When Si on Al's site next to a vacancy of Al in alpha-Al2O3 in R-3c (charge 0, spin 1, about C1 symmetry, nucleus: Al with 6 O at 1.82 to 2.00 Å, 1.94 Å from the atom with the most spin) is calculated with DD-PBE0 on HSE06 geometries, the ²⁷Al quadrupolar coupling constant is 3.40 MHz and the Voronoi spin population of the atom is -0.007 electrons.

We ran r2SCAN on HSE06 geometries on a vacancy of N in wurtzite AlN in P63mc (charge +2, spin 1/2, about C3v symmetry, nucleus: Al with 4 N at 1.88 to 1.89 Å, 3.14 Å from the atom with the most spin) and found that its ²⁷Al quadrupolar coupling constant is -0.64 MHz and its Voronoi spin population of the atom is 0.003 electrons.